Computed values

[DFT-r2SCAN] monoclinic HfO₂, nearest-neighbor N_O–Si_Hf pair, net charge -1, at the O lattice position having 4 Hf atoms 2.14 to 2.25 Å away (remark: such values missed their lab check, which had only other elements; the frozen core may make Hf's shifts 10 to 20% too large): Hf 4f binding energy shift relative to defect-free bulk in the initial-state approximation (single atom 2.5 Å from the defect centre) = -0.31 eV, Hf 4f binding energy shift relative to defect-free bulk in the initial-state approximation (single atom 2.7 Å from the defect centre) = -0.27 eV, Hf 4f binding energy shift relative to defect-free bulk in the initial-state approximation (single atom 2.8 Å from the defect centre) = -0.35 eV, Hf 4f binding energy shift relative to defect-free bulk in the initial-state approximation (single atom 3.5 Å from the defect centre) = -0.15 eV, Hf 4f binding energy shift relative to defect-free bulk in the initial-state approximation (single atom 3.9 Å from the defect centre) = -0.44 eV, Hf 4f binding energy shift relative to defect-free bulk in the initial-state approximation (single atom 4.1 Å from the defect centre) = -0.45 eV